We ran HSE06 on Zn on In's site in In3AlAs4 (space group P-43m) (an ordered alloy) and found that its nearest-neighbor Zn-As distance (charge state -1) is 2.48 angstrom and its displacement of Zn from the lattice site in charge state -1 is 0.00 angstrom.
We ran DD-RSH-CAM on Zn on Al's site in luzonite Ga3AlAs4 (space group P-43m) (an ordered alloy) and found that its nearest-neighbor Zn-As distance (charge state -1) is 2.46 angstrom and its displacement of Zn from the lattice site in charge state -1 is 0.00 angstrom.
We ran DD-RSH-CAM on zinc in an interstitial position in zinc-blende InAs (space group F4̄3m) and found that its nearest-neighbor Zn-As distance (charge state +2) is 2.60 angstrom.